Computed values

Task: estimate the rev-vdW-DF2 result for the CH2CH* fragmentation step giving CH2* + CH* on an Ru(10-15) slab (remark: this method missed its lab check).
Answer: activation barrier relative to the adsorbed reactant 1.04 eV

Q: What does r2SCAN+rVV10//rev-vdW-DF2 give for CH2CCHC(CH2)O(ads) → CH2C(O)CHCCH(ads) + H(ads) on the Mo(110) surface (remark: the same calculation in rev-vdW-DF2 missed its lab check)?
A: The activation barrier relative to the adsorbed reactant is 0.39 eV.